r2SCAN+U predicts that V2OF5 (P1) has an electron mass (along a) of 3.7 m_e.
r2SCAN shifted to the HSE06 gap gives CuAu-ordered Ga₀.₅Al₀.₅As a refractive index at 589 nm (across c) of 3.44 and a refractive index at 589 nm (along c) of 3.46.
r2SCAN+rVV10 predicts that At2 H1 Y1 (P6₃/mmc, hexagonal) has an electron density of states mass of 3.5 m_e, an effective density of conduction states at 300 K of 1.6e+20 per cm³, a distance to the next conduction band of 0.45 eV, a hole mass of 0.92 m_e, a hole density of states mass of 1.6 m_e and an effective density of valence states at 300 K of 5.1e+19 per cm³.
r2SCAN+rVV10 predicts that BaPtCl4 (I-4m2) has an electron mass (in the ab plane) of 0.68 m_e and an electron mass (along c) of 12 m_e.
r2SCAN meta-GGA predicts that Au1 Pd2 W1 (R-3m, rhombohedral) has a plasma frequency of 6.51 eV, a rms Fermi velocity of 5.15 ×10⁵ m/s, a resistivity times mean free path of 7.41 ×10⁻¹⁶ Ω m², a lowest plasma frequency of 4.56 eV, a highest plasma frequency of 7.29 eV and a resistivity times mean free path along best axis of 6.04 ×10⁻¹⁶ Ω m².
r2SCAN meta-GGA gives Ag2 Ca1 In2 (C2/m, monoclinic) a colour CIELAB (L*) of 83, a colour CIELAB (a*) of -1, a colour CIELAB (b*) of 3 and a colour CIELAB (C*) of 4.
r2SCAN meta-GGA gives Eu2 Lu1 Nb1 O6 (P2₁/c, monoclinic) an energy above hull of 0.0 meV/atom, a cohesive energy of 6.60 eV/atom and a density of 8.18 g/cm³.
r2SCAN+rVV10 shifted to the HSE06 gap gives C4H6N4O3S2 (P-1) a refractive index at long wavelengths of 1.79, an electronic permittivity of 3.22, a refractive index at 589 nm of 1.84, a birefringence at long wavelengths of 0.362, a birefringence at 589 nm of 0.407 and a Abbe number of 26.
r2SCAN+rVV10 shifted to the HSE06 gap predicts that schmitterite (UTeO5) (Pbcm) has a refractive index at long wavelengths of 2.06, an electronic permittivity of 4.25, a refractive index at 589 nm of 2.12, a birefringence at long wavelengths of 0.066, a birefringence at 589 nm of 0.089 and a Abbe number of 24. In the lab, UTeO5 (schmitterite, Pca21) shows a refractive index of 2.05 (at 589 nm, middle principal value).
r2SCAN meta-GGA gives Cs1 F6 Hg1 (C2/m, monoclinic) a mean Bader charge (Cs) of 0.96 e, a mean Bader charge (Hg) of 2.05 e and a mean Bader charge (F) of -0.50 e.
r2SCAN meta-GGA gives Mo4Rh3Pt2 (C2/m) a nearest neighbours (Mo–Rh) of 2.69 Å and a nearest neighbours (Rh–Pt) of 2.70 Å.
r2SCAN+U gives Gd1 O5 Ti2 (Pbam, orthorhombic) an elastic constant (C11) of 178 GPa, an elastic constant (C12) of 118 GPa, an elastic constant (C13) of 123 GPa, an elastic constant (C22) of 329 GPa, an elastic constant (C23) of 112 GPa and an elastic constant (C33) of 256 GPa.
HSE06 hybrid DFT predicts that Ba2 Cr1 O4 (P2₁/c, monoclinic) has a calculated least direct gap of 3.50 eV.
r2SCAN meta-GGA predicts that Ba1 F22 Sb2 Xe5 (Fmmm, orthorhombic) has an electrons per atom (filled shells, Ba 5p) of 6.0, a band centre from the valence band top (filled shells, Ba 5p) of -9.52 eV, an electrons per atom (filled shells, Sb 5s) of 0.6, a band centre from the valence band top (filled shells, Sb 5s) of -7.94 eV, an electrons per atom (filled shells, Sb 5p) of 0.8 and a band centre from the valence band top (filled shells, Sb 5p) of -4.82 eV.
r2SCAN meta-GGA predicts that Sr2Pd4InGa3 (P-4m2) has an interband ε2 (3 eV) of 5.4 and an interband ε2 (5 eV) of 4.7.
r2SCAN meta-GGA predicts that Ba2 Hf1 La1 O6 (C2/m, monoclinic) has a site moments (La) of 0.03 μB.
r2SCAN+rVV10 predicts that As1 Bi2 Sb1 Sc4 (P2/m, monoclinic) has a resistivity times mean free path along worst axis of 58.0 ×10⁻¹⁶ Ω m².
r2SCAN meta-GGA gives Ba1 O2 (C2/c, monoclinic) an electron density of states mass of 1.4 m_e, an effective density of conduction states at 300 K of 4.1e+19 per cm³, a distance to the next conduction band of 0.66 eV, a hole mass of 2.6 m_e, a hole density of states mass of 10 m_e and an effective density of valence states at 300 K of 8e+20 per cm³.
r2SCAN meta-GGA gives pyrite-type CdS₂ an electrons per atom (filled shells, Cd 4d) of 10, a band centre from the valence band top (filled shells, Cd 4d) of -8.50 eV, an electrons per atom (filled shells, S 3p) of 4.7 and a band centre from the valence band top (filled shells, S 3p) of -3.64 eV.
HSE06 hybrid DFT predicts that TlCaAsCl6 (P312) has a calculated least direct gap of 4.05 eV, a calculated band gap with spin-orbit coupling of 3.46 eV and a calculated least direct gap with spin-orbit coupling of 3.92 eV.
r2SCAN+U gives KNa2BaFeTi3Si4O18 (P1) a mean Bader charge (O) of -1.48 e.
r2SCAN meta-GGA predicts that Pd2 Pt1 Sc8 (C2/m, monoclinic) has a calculated band gap with spin-orbit coupling of 0.00 eV.
r2SCAN+rVV10 predicts that Ag1 Cu1 Ge2 Te4 (Fmm2, orthorhombic) has a reflectance (450 nm) of 36 %, a reflectance (550 nm) of 34 %, a reflectance (633 nm) of 35 % and a reflectance (650 nm) of 34 %.
r2SCAN meta-GGA predicts that Ag2 Al7 La3 (R-3m, rhombohedral) has a reflectance (450 nm) of 60 %, a reflectance (550 nm) of 62 %, a reflectance (633 nm) of 63 % and a reflectance (650 nm) of 62 %.